DFT results

When MgCdHg$_2$Te$_4$ in P3m1 is calculated with GGA-PBEsol, the bulk modulus is 40 GPa. When Ru$_3$CuAl$_2$ in P4/mmm is calculated with GGA-PBEsol, the ΔH$_f$ is -0.24 eV per atom. We ran SG4 on MgRuGa in Pmmm and found that its mean density of states in a window of roughly ±0.2 eV centred on E$_F$ is 0.625 states/eV per atom, its average electron speed at the Fermi level is 4.349 10⁵ m/s, its modulus of rigidity (Hill average) is 52.85 GPa, its VRH Young's modulus is 136.5 GPa, its Hill-averaged Poisson ratio is 0.292 and its polycrystalline longitudinal sound velocity is 5.464 km s⁻¹. When TiSnS$_4$ in I$\bar{4}$ is calculated with PET-OMat-S (machine-learned potential), the ΔH$_f$ is -0.69 eV per atom.